LuSbS3 (space group Pnma) by r2SCAN+rVV10 -> magnetic moment per atom 0.00 μ_B/atom
4H-aluminium nitride by r2SCAN+rVV10 -> enthalpy of formation -1.67 eV per atom [measured: AlN (hexagonal, P63mc): formation enthalpy -318 kJ/mol (298 K)]